First-principles data

Calculations on a 2D form of SnGeBi4Te8 (uniaxially strained in-plane by +3%, normal to a shortest lattice vector, remaining dimensions unchanged) with rev-vdW-DF2 yield an electron affinity of 4.60 eV.